Calculated properties

Within PBEsol, a (010) slab of sinoite (Si2N2O) (11.0 Å slab) is found to have a computed energy gap of 3.1 eV. A (110) slab of Cs2TlFeF6 [Fm-3m] (9.9 Å slab) was studied in PBE (remark: doubtful), where its computed energy gap equals 0.7 eV.